PBEsol run on tetragonal K3NbO8 in I-42m, No. 121, rubidium on the potassium site (8-fold site), site fraction 1/12 finished: theoretical widest gap near the Fermi level = 2.787 eV, theoretical gap between filled and empty levels = 2.787 eV
HSE06 run on willemite-II silicon nitride, neutral nitrogen-site vacancy, 28-atom simulation cell finished: theoretical widest gap near the Fermi level = 2.506 eV, theoretical gap between filled and empty levels = 0.000 eV, net spin moment of the cell = 1 μB, largest spin moment on one atom = 0.047 μB; vs lab value: undoped Si3N4 (amorphous): band gap = 5.0 eV (approximate value)
HSE06 run on rock-salt gallium nitride in Fm-3m, No. 225, silver on the gallium site, site fraction 1/16 finished: theoretical widest gap near the Fermi level = 0.632 eV, theoretical gap between filled and empty levels = 0.632 eV, net spin moment of the cell = 2 μB, largest spin moment on one atom = 0.581 μB; vs lab value: undoped GaN (wurtzite, P63mc): band gap = 3.5 eV (300 K)
rVV10 run on monoclinic TeSe2 in C2, No. 5, neutral tellurium-site vacancy, 24-atom simulation cell finished: theoretical widest gap near the Fermi level = 0.268 eV, theoretical gap between filled and empty levels = 0.000 eV
evGW@r²SCAN run on monoclinic AgAuS2 in P2_1/c, No. 14 (remark: doubtful: the k-points may have missed a band edge, or a crossing of bands) finished: theoretical widest gap near the Fermi level = 1.516 eV, theoretical gap between filled and empty levels = 1.516 eV
HSE06 run on hexagonal tungsten(VI) oxide in P6_3/mcm, No. 193, chlorine on the oxygen site (next to 1 W), site fraction 1/18 finished: theoretical widest gap near the Fermi level = 2.053 eV, theoretical gap between filled and empty levels = 0.000 eV; vs lab value: undoped WO3 (monoclinic, P21/c): band gap = 2.8 eV
PBEsol run on tetragonal zirconium germanate in I4_1/a, No. 88, zinc on the germanium site, site fraction 1/4 finished: theoretical widest gap near the Fermi level = 3.629 eV, theoretical gap between filled and empty levels = 0.000 eV
M05 run on trigonal ScAgTe2 in P-3m1, No. 164, selenium on the tellurium site, 25% Se doping finished: theoretical widest gap near the Fermi level = 1.564 eV, theoretical gap between filled and empty levels = 1.564 eV